At the r2SCAN+rVV10 on rev-vdW-DF2 geometries level, an ordered monolayer of the phosphonic acid C4H11O3P (R-PO(OH)2 → RPO3* + H2, R = butyl) on bare Rh(111) (3.22 molecules per nm², 1 per cell) (remark: not checked against measurements) shows a reaction energy per molecule (from the uncoated surface and the gas, negative if favourable) of -1.37 eV and a work function of the uncoated surface of 5.25 eV.
At the rev-vdW-DF2 level, an ordered monolayer of the phosphonic acid C6H2F5O3P (R-PO(OH)2 → RPO3H* + H*, R = pentafluorophenyl, H* on a surface anion) on clean alpha-Al2O3 (0001) (packing density 2.56 molecules/nm², 1 per supercell) (remark: not checked against measurements; protons moved, so the layer isn't quite the equation's product; includes a rearrangement of the surface) shows a reaction energy per molecule (from the uncoated surface and the gas, negative if favourable) of -4.67 eV and a reaction energy per area (from the uncoated surface and the gas, negative if favourable) of -11.9 eV/nm².
At the rev-vdW-DF2 level, an ordered monolayer of the phosphonic acid C4H11O3P (R-PO(OH)2 → RPO3H* + ½ H2, R = butyl) on bare CoSi2(111), ending in a Si-Co-Si trilayer (packing density 3.28 molecules/nm², 2 per supercell) (remark: not checked against measurements; a proton has passed between the heads, so the equation gives their average form; includes a rearrangement of the surface) shows a reaction energy per molecule (from the uncoated surface and the gas, negative if favourable) of -2.24 eV and a reaction energy per area (from the uncoated surface and the gas, negative if favourable) of -7.3 eV/nm².
According to r2SCAN+rVV10 on rev-vdW-DF2 geometries, an ordered monolayer of the phosphonic acid C6H6F9O3P (R-PO(OH)2 → RPO3H* + ½ H2, R = 1H,1H,2H,2H-perfluorohexyl) on bare Ru(0001) (3.17 molecules per nm², 2 per cell) (remark: not checked against measurements) has a reaction energy per molecule (from the uncoated surface and the gas, negative if favourable) of -2.85 eV and a work function of the uncoated surface of 5.17 eV.
According to BEEF-vdW on rev-vdW-DF2 geometries, an ordered monolayer of the carboxylic acid C5H10O2 (R-COOH → RCOO* + ½ H2, R = butyl) on Nb(110) (clean surface) (packing density 5.21 molecules/nm², 2 per supercell) (remark: not checked against measurements; a carboxylate has bent over, and binds through its carbon too) has a reaction energy per molecule (from the uncoated surface and the gas, negative if favourable) of -2.67 eV.
At the rev-vdW-DF2 level, an ordered monolayer of the thiol C12H10S (R-SH → RS* + ½ H2, R = biphenyl-4-yl) on bare Co(0001) (3.81 molecules per nm², 2 per cell) (remark: not checked against measurements) shows a reaction energy per molecule (from the uncoated surface and the gas, negative if favourable) of -2.36 eV, a reaction energy per area (from the uncoated surface and the gas, negative if favourable) of -9.0 eV/nm² and a work function of the uncoated surface of 5.23 eV.
At the optB88-vdW on rev-vdW-DF2 geometries level, an ordered monolayer of the thiol C8H18S (R-SH → RS* + H*, R = octyl, H* on a surface anion) on clean RuO2(110) (packing density 3.4 molecules/nm², 2 per supercell) (remark: not checked against measurements; r2SCAN+rVV10's magnetism here may be an artefact; without spin, though the layer may be magnetic) shows a reaction energy per molecule (from the uncoated surface and the gas, negative if favourable) of -2.95 eV.
According to r2SCAN+rVV10 on rev-vdW-DF2 geometries, an ordered monolayer of the thiol C11H24OS (R-SH → RS* + ½ H2, R = 11-hydroxyundecyl) on Ir(111) (clean surface) (packing density 3.93 molecules/nm², 1 per supercell) (remark: not checked against measurements; a thicker slab probably binds a little more strongly) has a reaction energy per molecule (from the uncoated surface and the gas, negative if favourable) of -2.90 eV.
According to optB88-vdW on rev-vdW-DF2 geometries, an ordered monolayer of the alcohol C10H5F17O (R-OH → RO* + H*, R = 1H,1H,2H,2H-perfluorodecyl, H* on a surface anion) on bare rutile TiO2(110) (packing density 3.49 molecules/nm², 2 per supercell) (remark: not checked against measurements; sensitive to the slab's thickness; protons moved, so the layer isn't quite the equation's product) has a reaction energy per molecule (from the uncoated surface and the gas, negative if favourable) of -2.42 eV.
According to rev-vdW-DF2, an ordered monolayer of the carboxylic acid C11H5F17O2 (R-COOH → RCOO* + H*, R = 1H,1H,2H,2H-perfluorodecyl, H* on a surface anion) on clean β-Ga2O3(010) slab (packing density 1.46 molecules/nm², 1 per supercell) (remark: not checked against measurements; the uncoated surface has a lower, rebuilt form) has a reaction energy per molecule (from the uncoated surface and the gas, negative if favourable) of -3.78 eV and a reaction energy per area (from the uncoated surface and the gas, negative if favourable) of -5.5 eV/nm².
At the rev-vdW-DF2 level, an ordered monolayer of the thiol C11H24S (R-SH → RS* + ½ H2, R = undecyl) on Al(111) (clean surface) (packing density 4.84 molecules/nm², 1 per supercell) (remark: not checked against measurements; a thicker slab binds a little more weakly) shows a reaction energy per molecule (from the uncoated surface and the gas, negative if favourable) of -1.99 eV and a reaction energy per area (from the uncoated surface and the gas, negative if favourable) of -9.7 eV/nm².
According to rev-vdW-DF2, an ordered monolayer of the carboxylic acid C8H8O2 (R-COOH → RCOO* + ½ H2, R = benzyl) on Pt(111) (clean surface) (packing density 3.75 molecules/nm², 1 per supercell) (remark: not checked against measurements) has a reaction energy per molecule (from the uncoated surface and the gas, negative if favourable) of -0.85 eV, a reaction energy per area (from the uncoated surface and the gas, negative if favourable) of -3.2 eV/nm² and a work function of the uncoated surface of 5.99 eV.
According to BEEF-vdW on rev-vdW-DF2 geometries, an ordered monolayer of the phosphonic acid C18H39O3P (R-PO(OH)2 → RPO3* + H2, R = octadecyl) on bare Ag(111) (3.97 molecules per nm², 2 per cell) (remark: not checked against measurements) has a reaction energy per molecule (from the uncoated surface and the gas, negative if favourable) of -0.52 eV and a work function of the uncoated surface of 4.67 eV.
According to BEEF-vdW on rev-vdW-DF2 geometries, an ordered monolayer of the phosphonic acid C6H7O3P (R-PO(OH)2 → RPO3* + H2, R = phenyl) on bare Ni(111) (3.85 molecules per nm², 2 per cell) (remark: not checked against measurements) has a reaction energy per molecule (from the uncoated surface and the gas, negative if favourable) of -0.70 eV and a work function of the uncoated surface of 5.27 eV.
According to rev-vdW-DF2, an ordered monolayer of the carboxylic acid C12H22O2 (R-COOH → RCOO* + ½ H2, R = undec-10-enyl) on Mo(110) (clean surface) (packing density 4.77 molecules/nm², 1 per supercell) (remark: not checked against measurements; a carboxylate has bent over, and binds through its carbon too) has a reaction energy per molecule (from the uncoated surface and the gas, negative if favourable) of -3.13 eV and a reaction energy per area (from the uncoated surface and the gas, negative if favourable) of -14.9 eV/nm².
At the optB88-vdW on rev-vdW-DF2 geometries level, an ordered monolayer of the carboxylic acid C13H10O2 (R-COOH → RCOO* + ½ H2, R = biphenyl-4-yl) on clean RuAl(110) (packing density 3.19 molecules/nm², 2 per supercell) (remark: not checked against measurements; r2SCAN+rVV10's magnetism here may be an artefact) shows a reaction energy per molecule (from the uncoated surface and the gas, negative if favourable) of -2.18 eV.
At the r2SCAN+rVV10 on rev-vdW-DF2 geometries level, an ordered monolayer of the alkyne C12H5F17 (R-C≡CH → RCC* + ½ H2, R = 1H,1H,2H,2H-perfluorodecyl) on Ta(110) (clean surface) (packing density 3.26 molecules/nm², 1 per supercell) (remark: not checked against measurements) shows a reaction energy per molecule (from the uncoated surface and the gas, negative if favourable) of -5.22 eV and a work function of the uncoated surface of 4.99 eV.
At the rev-vdW-DF2 level, an ordered monolayer of the phosphonic acid C11H25O3P (R-PO(OH)2 → RPO3H* + H*, R = undecyl, H* on a surface anion) on bare GaN(10-10) (4.06 molecules per nm², 2 per cell) (remark: not checked against measurements; protons moved, so the layer isn't quite the equation's product) shows a reaction energy per molecule (from the uncoated surface and the gas, negative if favourable) of -5.10 eV and a reaction energy per area (from the uncoated surface and the gas, negative if favourable) of -20.7 eV/nm².
At the r2SCAN+rVV10 on rev-vdW-DF2 geometries level, an ordered monolayer of the carboxylic acid C12H24O3 (R-COOH → RCOO* + H*, R = 11-hydroxyundecyl, H* on a surface anion) on bare m-ZrO2(-111) surface (packing density 4.51 molecules/nm², 2 per supercell) (remark: not checked against measurements) shows a reaction energy per molecule (from the uncoated surface and the gas, negative if favourable) of -3.11 eV.
At the BEEF-vdW on rev-vdW-DF2 geometries level, an ordered monolayer of the phosphonic acid C8H19O3P (R-PO(OH)2 → RPO3H* + H*, R = octyl, H* on a surface anion) on bare rutile SnO2(110) (packing density 3.11 molecules/nm², 2 per supercell) (remark: not checked against measurements; sensitive to the slab's thickness; a proton has passed between the heads, so the equation gives their average form) shows a reaction energy per molecule (from the uncoated surface and the gas, negative if favourable) of -3.22 eV.
According to r2SCAN+rVV10 on rev-vdW-DF2 geometries, an ordered monolayer of the amine C8H19N (R-NH2 → RNH2*, R = octyl) on bare Cu(110) (5.58 molecules per nm², 1 per cell) (remark: not checked against measurements; a thicker slab binds a little more weakly) has a reaction energy per molecule (from the uncoated surface and the gas, negative if favourable) of -1.45 eV.
At the r2SCAN+rVV10 on rev-vdW-DF2 geometries level, an ordered monolayer of the carboxylic acid C5H10O2 (R-COOH → RCOO* + H*, R = butyl, H* on a surface anion) on bare tetragonal SrTiO3(001), TiO2-ended (3.3 molecules per nm², 1 per cell) (remark: not checked against measurements) shows a reaction energy per molecule (from the uncoated surface and the gas, negative if favourable) of -2.78 eV.